Simulation summary

wurtzite-structure GaN, film orientation (0001), biaxial strain ε = -1% / DFT-PBEsol (remark: the same calculation in r2SCAN+rVV10 missed its lab check) / ε_∞,⊥: 5.75 / high-frequency dielectric constant parallel to the c axis: 6.02
GaInO4Zn (No. 10), Mg_Zn–O_i, Ga and Zn ordered in rows, charge +1, spin 1/2, about Cs symmetry, nucleus: O with 1 O at 1.33 Å, 1 Mg at 2.12 Å and 1 In at 2.23 Å, part of the defect and with the most spin, mean of 2 alike / DD-PBE0 on HSE06 geometries / isotropic hyperfine parameter a for ¹⁷O: -40.0 MHz / b(¹⁷O) in A∥ = a + 2b: -83.6 MHz / spin-up minus spin-down electron count in the atom's Voronoi cell: 0.463 electrons
gaseous triaz, name: the neutral radical of the 1,3-diisopropyltriazenido ligand / binary-encounter-Bethe (BEB) theory on Hartree-Fock orbitals with an ωB97M-V threshold / peak value of the total electron ionisation cross-section Q_ion: 20.4 Å²
wurtzite Al0.67Sc0.33N(0001) film sandwiched between two Mo(110) electrodes under short-circuit boundary conditions, 8 cation planes thick, ordered alloy with zigzag chains of the rarer cation, bcc Mo strained to fit the film, abrupt single-domain model, with 1 N added for each outermost cation at its top interface, polarized away from the top interface, planes counted from the interface that the polarization points away from / r2SCAN+rVV10 (remark: not checked against measurements; an electrode reconstructed) / cation ⟨q_Bader⟩ in cation layer 7: 2.22 e / cation ⟨q_Bader⟩ in cation layer 8: 2.05 e
Ta at the (11-24)[1-100] symmetric tilt grain boundary in hcp Ru, one solute atom per 0.65 nm² / RPBE (remark: the same calculation in r2SCAN missed its lab check) / lowest segregation energy, referenced to a substitutional site in bulk Ru (negative values favour segregation): -0.42 eV
gaseous ReO3Et / PBE0-D3(BJ) / μ: 3.55 D / HOMO level: -9.42 eV / calculated HOMO/LUMO gap, ΔE_H-L: 6.66 eV / vibrational zero-point energy: 196.9 kJ/mol / S⦵(298 K): 366 J/(mol K) / harmonic frequency of the strongest IR band: 1026 1/cm
gas-phase reaction P(OEt)3 + H2O → P(OH)(OEt)2 + EtOH / r2SCAN-D4//PBE0-D3(BJ) (remark: not checked against measurements; the barrier from the reactants' complex may be much higher) / enthalpy of activation, ΔH‡, at T = 298 K for a single step, with separated reactants as the zero of enthalpy: 138.1 kJ/mol
Al3Ni2 (No. 164), migration of the hydrogen interstitial, at the highest-energy saddle point for 3D diffusion, H coordinated by 2 Al and 2 Ni / DFT-r2SCAN / net Bader charge of hydrogen: -0.71 e / hydrogen atomic volume V from Bader partitioning: 6.5 Å^3
Pca2_1 Hf0.5Zr0.5O2:Sc with 6.25% Sc on the cation sublattice and 1.56% compensating plus 1.56% uncompensated V_O on the O sublattice, fully relaxed, single Hf15Zr15Sc2O62 SQS / DFT-r2SCAN (remark: not checked against measurements) / ⟨ε^S⟩, static relative permittivity: 23.5 / average ion-clamped dielectric constant ε_∞: 5.03 / ε_11^S (static, a = long axis): 20.5 / b-axis static k value at fixed strain: 24.8 / static k value along the polar c axis at fixed strain: 25.4
the gas-phase reaction cymene → cyclo[C(CH3)CHCHC(CHCH3)CHCH] + CH3, cymene: p-cymene / r2SCAN+rVV10//PBE0-D3(BJ) / reaction enthalpy Δ_rH at T = 298 K: 278.8 kJ/mol
the gas-phase dissociative ionization e⁻ + ZnHBr → ZnBr⁺ + H + 2 e⁻ / CCSD(T)//ωB97X-D3(BJ) (remark: not checked against measurements) / 0 K thermochemical threshold energy: 12.01 eV
Al0.75Sc0.25N, layered hexagonal, buckling suppressed by constraint, Ga dopant on 16.7% of cation sites, pinned to the wurtzite polymorph's (0001) surface mesh, biaxial in-plane strain of -2%, cation disorder from a single Al28Sc12Ga8N48 SQS / DFT-PBEsol (remark: not checked against measurements) / energy above the wurtzite film: 443.4 meV per formula unit
AlRu (No. 221), substitutional Sc on the Al sublattice at an anti-phase boundary on (110), fault vector 1/2[1-11], slid laterally off the ideal configuration / RPBE on r2SCAN geometries (remark: not checked against measurements) / segregation energy at the site closest to the fault plane (negative = bound): -0.296 eV
Ga-site-doped InGaZnO4 (R3m, Zr/(Zr + Ga) = 6.25 at.%, N_Zr = 7.7×10²⁰ cm⁻³), non-SOC calculation, crystal with distinct Ga and Zn layers, ordered array of charge-neutral dopants, undoped lattice constants from r2SCAN / TASK on r2SCAN geometries (remark: not checked against measurements) / electron Fermi energy (E_F − E_c) with the donors replaced by host atoms and their electrons compensated by jellium: 0.925 eV
gaseous FeCp(SiH3)(CO)2, name: dicarbonyl(cyclopentadienyl)(silyl)iron / binary-encounter-Bethe (BEB) theory on Hartree-Fock orbitals with an ωB97M-V threshold (remark: not checked against measurements; Hartree-Fock's electronic state may differ from DFT's) / electron-impact TICS at 50 eV: 19.4 Å² / electron-impact TICS at 70 eV: 21.2 Å² / electron-impact TICS at 100 eV: 21.3 Å² / electron-impact TICS at 200 eV: 17.8 Å² / electron-impact TICS at 500 eV: 11.0 Å² / electron-impact TICS at 1000 eV: 6.78 Å²
diamond cubic Si (No. 227), Al_Si–Zn_Si, charge 0, spin 1/2, about Cs symmetry, nucleus: Si with 1 Zn at 2.32 Å and 3 Si at 2.33 to 2.36 Å, 4.06 Å from the atom with the most spin / DFT-HSE06 (remark: the cell is far too small for this state; rough, as it's sensitive to the k-mesh; the isotropic part lacks core polarization) / Fermi-contact hyperfine coupling a for silicon-29: 13.6 MHz / ²⁹Si anisotropic hyperfine parameter b (with A∥ = a + 2b): -1.52 MHz
additional H atom in a-Cu50Zr50, saddle point that sets the percolation threshold energy in one cell, nearby Zr at 1.91, 1.92 and 1.92 Å, not ZPE-corrected / RPBE on rescaled r2SCAN geometries (remark: the same calculation in r2SCAN missed its lab check on diffusion barriers; for H in metallic glasses such barriers are mostly above the measured ones; a learned potential made the glass) / E_a,perm (per atom, vs. H2 gas): -0.19 eV / diffusion activation energy: 0.58 eV
Cu2O(100) with 5.6 bridging OH per nm² (a model of copper's native oxide), reaction Ru(tmm)(CO)3 → C7H5O3Ru* + H* (by C-H scission; Ru(tmm)(CO)3 = tricarbonyl(trimethylenemethane)ruthenium), 1.43 nm² cell, gas at 10 Pa / transition-state theory on rev-vdW-DF2//r2SCAN+rVV10 (remark: this method missed its lab check on sticking probabilities; a by-product's leaving isn't counted; a lower path may exist; the product can fall back, so it assumes a further step that takes 1 s; with estimated vibrations) / log10 of the net rate per site in s⁻¹ at 150 °C, for this reaction in the absence of competing ones: -13.2 / log10 of the net rate per site in s⁻¹ at 250 °C, for this reaction in the absence of competing ones: -13.2 / log10 of the net rate per site in s⁻¹ at 350 °C, for this reaction in the absence of competing ones: -13.3 / log10 of the net rate per site in s⁻¹ at 450 °C, for this reaction in the absence of competing ones: -13.4
O-doped wurtzite AlN with O on 6.25% of anion sites and charge-compensating vacancies on 2.08% of cation sites, (0001) film at +3% biaxial strain, Al47N45O3 cell, single domain / r2SCAN+rVV10 (remark: not checked against measurements) / C11: 339 GPa / C12: 95 GPa / C13: 105 GPa / C33: 276 GPa / C44: 127 GPa
Li interstitial in a-CaMgSi2O6, for q = +1, averaged over cells with only the lowest-energy site of each counted / DFT-r2SCAN (remark: this method missed its lab check; a learned potential made the glass) / d_NN of Li: 1.95 angstrom
amorphous In-Ga-Zn oxide (In:Ga:Zn = 3:1:2), In atom (neighbours O at 2.14, 2.15, 2.23, 2.27, 2.28 and 2.29 Å; nearest metal In at 3.16 Å; 4.65 Å from the defect) at interstitial H (charge 0; as H on metal; nearest metals In at 2.4 Å, Zn at 2.7 Å, Zn at 2.8 Å, Zn at 3.0 Å and In at 3.1 Å) / HSE06 on r2SCAN geometries (remark: a learned potential made the glass; the structure isn't a minimum in HSE06; this form is never the stable one in HSE06) / s contribution to the local spin moment in the PAW sphere: 0.001 electrons / α minus β p-electron population in the atom's PAW sphere: 0.002 electrons / d component of the site-projected spin magnetisation (PAW sphere): 0.001 electrons
α-AlF3 (R-3c), Zn on Al's site, in the growth that favours it most, with chemical potentials relative to the elements of -5.62 eV for Zn and -12.23 eV for Al / r2SCAN with HSE06 band edges (remark: not checked against measurements) / energy of formation for net charge -1 with the electron chemical potential at the VBM: 4.55 eV / formation energy for E_F in the middle of the band gap: -0.70 eV
bare monoclinic ZrO2(-111), reaction Hf(NEtMe)4 → Hf(NEtMe)3* + NEtMe* (dissociative adsorption), 1.33 nm² cell / r2SCAN+rVV10 (remark: crowded by its periodic images) / d(Hf–O) at the TS (bond formed): 2.08 angstrom / d(N–Zr) at the TS (bond formed): 2.22 angstrom / d(Hf–N) at the TS (bond cleaved): 3.56 angstrom / lower bound on the imaginary frequency of the transition state: 83 1/cm
benzaldehyde adsorbed on Mo(110), with half a layer of O in threefold hollows (2×1), coverage 0.89 × 10¹⁴ cm⁻², molecular state / vdW-DF2 / d_min(O_ads-Mo_surf): 2.13 angstrom
P21/c ZrO2 with 12.5% of the cations replaced by Al and 6.25% by W, fully relaxed, single Zr26Al4W2O64 SQS / r2SCAN+rVV10 / average Bader charge of Al: 2.59 e / average Bader charge of Zr: 2.68 e / average Bader charge of W: 3.12 e / average Bader charge of O: -1.35 e
a-Al2O3 (7.2 OH/nm²), reaction [C5H7O2]* + Mo(NMe2)4 → NMe2* + [C5H7O2]Mo(NMe2)3* (Mo(NMe2)4 = tetrakis(dimethylamido)molybdenum) at a full inhibitor layer of acetylacetone (enol) (bound by Hacac + OH* → C5H7O2* + H2O; 3.6 per nm²), at a gas pressure of 10 Pa, in a 1.11 nm² simulation cell / transition-state theory on HSE06-D3(BJ)//r2SCAN+rVV10 (remark: not checked against measurements; a higher saddle may lie on the way; from a constrained structure, not a true saddle; one patch of a glass that a learned potential made; the slab has a lower form; with estimated vibrations) / log10 of the forward rate constant from the adsorbed state (s⁻¹) at 250 °C: -16.0
amorphous In-Ga-Zn oxide (In:Ga:Zn = 2:2:1), In atom (with a share of the trapped electrons; neighbours O at 2.15, 2.18, 2.27, 2.31 and 2.39 Å; nearest metal In at 2.83 Å; 2.74 Å from the defect) at interstitial H (charge -1; as a hydroxyl; nearest metals Ga at 2.4 Å, In at 2.6 Å, In at 2.7 Å, In at 3.2 Å and In at 3.2 Å) / DFT-r2SCAN (remark: a learned potential made the glass; metals trap two of the electrons, and in HSE06 such forms are almost never as stable as charge +1; includes a lasting rearrangement of the glass) / change in s-orbital occupation in the atomic sphere relative to the same atom in the defect-free structure: 0.07
a-In–Ga–Zn–O with cation ratio In:Ga:Zn = 2:1:3, O atom (of a hydroxyl; neighbours In at 2.11 Å (which has 5 O), In at 2.25 Å (6 O); H at 0.980 Å; 0.98 Å from the defect) at interstitial H (charge -1; as a hydroxyl; nearest metals In at 2.5 Å, Zn at 2.7 Å, In at 2.8 Å, In at 2.8 Å and In at 3.1 Å) / DFT-r2SCAN (remark: not checked against measurements; a learned potential made the glass; it may ionize in a larger cell; metals trap two of the electrons, and in HSE06 such forms are almost never as stable as charge +1; includes a lasting rearrangement of the glass; without the cell's charged background, about 0.2 eV higher per unit of positive charge; with the core hole its sign may differ) / initial-state O 1s core-level binding energy shift relative to the O average in the defect-free film: 0.37 eV / initial-state chemical shift of the O 1s XPS binding energy from the same atom's defect-free value: 0.50 eV
amorphous In-Zn oxide (In:Zn = 1:3), Zn atom (bonded to 4 O; 2.35 Å from the defect) at interstitial H (charge -1; as a hydroxyl; nearest metals Zn at 2.3 Å, Zn at 2.3 Å, Zn at 2.4 Å, Zn at 2.5 Å and Zn at 2.7 Å) / LAK on r2SCAN geometries (remark: such values missed their lab check; a learned potential made the glass; it may ionize in a larger cell; metals trap two of the electrons, and in HSE06 such forms are almost never as stable as charge +1; includes a lasting rearrangement of the glass; the sign means little, as η is near 1) / ⁶⁷Zn C_Q: -16.3 MHz
the aqueous equilibrium [Cr(H2O)6]³⁺ + C3H2O4²⁻ ⇌ [Cr(C3H2O4)(H2O)4]⁺ + 2 H2O, ligand, in any protonation state: malonate / ωB97M-V/SMD//B3LYP-D4 with 12 explicit outer waters (remark: this method missed its lab check; the method's mean absolute error on like measurements is 1.8 log units) / log10 of the association constant at 25 °C: 13.6 / standard Gibbs energy of reaction (Δ_rG°) at 25 °C: -77.6 kJ/mol
the gas-phase dissociation Al(NH2)2 → Al(NH2) + NH2 / ωB97M-V//ωB97X-D3(BJ) (remark: not checked against measurements) / bond strength (BDE, 0 K): 2.47 eV
gaseous bis(cyclopentadienyl)dimethylzirconium (ZrCp2Me2), Zr atom (bonded to 12 C), molecule in isolation / r2SCAN on r2SCAN+rVV10 geometries / Q_Bader of Zr (ground state): 2.09 e / Bader charge of Zr with the core hole (hole charge included): 1.89 e